Simulation summary

## Ti$_{9}$Ru$_{15}$Ge$_{8}$ (F$\bar{4}$3m, cubic)
DFT-r2SCAN results
calculated band gap: 0.00 eV

## Ni6P2S (P-62m)
r²SCAN+rVV10 results
shear modulus: 14 GPa
Young's modulus: 42 GPa

## Na3YBr6 (P21/c)
DFT-HSE06 results
calculated band gap: 5.54 eV

## NaW$_{3}$C$_{2}$N$_{2}$ (P6$_{3}$/mmc, hexagonal)
DFT-r2SCAN results
bulk modulus: 249 GPa

## Ho2ScOs7B2 (R3m), (0001) surface
DFT-r2SCAN results
surface energy: 2.35 J/m²

## Mg$_{8}$Hg$_{2}$AlMoTe$_{12}$ (P1, triclinic)
r²SCAN+rVV10 results
volume: 33.3 Å³ per atom

## Zr$_{2}$CS$_{2}$ (P$\bar{3}$m1, trigonal)
DFT-r2SCAN results
magnetic moment: 0.00 μB per atom

## Ba$_{9}$Ge$_{4}$O (I4/m, tetragonal)
DFT-HSE06 results
calculated least direct gap: 0.57 eV

## Sc$_{6}$Mg$_{6}$ReAu$_{11}$Sn$_{12}$ (Pm, monoclinic)
DFT-r2SCAN results
formation energy: -0.57 eV per atom

## CuTa$_{2}$O$_{6}$ (Immm, orthorhombic)
r²SCAN+U results
largest atomic moment: 0.70 μB
magnetisation: 0.00 T
lead of parallel spins over the best other order: -5 meV per magnetic atom

## NaDyO$_{2}$ (Fd$\bar{3}$m, cubic)
r²SCAN+rVV10 results
density-of-states mass of the electrons: 1.11 mₑ
density-of-states mass of the holes: 15.21 mₑ
electrons' least distance to the next band, among the states near their edge: 0.00 eV
electron mass in the lightest direction: 0.70 mₑ
electron mass in the heaviest direction: 0.70 mₑ
distance from the electrons' edge to the other spin's: 0.00 eV

## Ni21B20 (C2/m)
DFT-r2SCAN results
formation energy: -0.18 eV per atom